## amorphous In-Ga oxide (In:Ga = 1:1), In atom (bonded to 6 O; 2.57 Å from the defect) at interstitial H (charge -1; as a hydroxyl; nearest metals Ga at 2.5 Å, In at 2.6 Å, In at 2.8 Å, In at 2.9 Å and In at 3.0 Å)
HSE06 on r2SCAN geometries results
remark: such values missed their lab check, which had only other elements; a learned potential made the glass; metals trap two of the electrons, and in HSE06 such forms are almost never as stable as charge +1; includes a lasting rearrangement of the glass
quadrupole coupling C_Q of ¹¹⁵In: -270 MHz

## amorphous In-Zn oxide (In:Zn = 1:2), In atom (bonded to 5 O; 3.83 Å from the defect) at an O vacancy holding one H (charge -1; as H on metal; the missing O was bonded to 1 In and 2 Zn; nearest metals Zn at 1.8 Å, Zn at 2.0 Å, In at 2.2 Å, In at 3.2 Å and Zn at 3.3 Å)
LAK on r2SCAN geometries results
remark: such values missed their lab check, which had only other elements; a learned potential made the glass; it may ionize in a larger cell; metals trap two of the electrons, and in HSE06 such forms are almost never as stable as charge +1
quadrupole coupling C_Q of ¹¹⁵In: 180 MHz

## reduced-density amorphous InGaZnO4 (ρ = 4.75 g cm⁻³), In atom (bonded to 5 O; 3.66 Å from the defect) at an O vacancy holding one H (charge -1; as H on metal; the missing O was bonded to 2 In and 1 Ga; nearest metals Ga at 1.7 Å, In at 2.6 Å, Ga at 3.2 Å, Zn at 3.3 Å and In at 3.5 Å)
HSE06 on r2SCAN geometries results
remark: such values missed their lab check, which had only other elements; a learned potential made the glass; it may ionize in a larger cell; metals trap two of the electrons, and in HSE06 such forms are almost never as stable as charge +1
quadrupole coupling C_Q of ¹¹⁵In: -258 MHz

## amorphous indium gallium zinc oxide with an atomic ratio of In:Ga:Zn = 3:1:1, In atom (bonded to 5 O; 2.56 Å from the defect) at interstitial H (charge -1; as H on metal; nearest metals Zn at 1.6 Å, Zn at 1.7 Å, In at 2.6 Å, In at 2.7 Å and In at 3.5 Å)
r²SCAN results
remark: such values missed their lab check, which had only other elements; a learned potential made the glass; usually not the lowest form at this charge; includes a lasting rearrangement of the glass
quadrupole coupling C_Q of ¹¹⁵In: -316 MHz
field-gradient asymmetry η: 0.22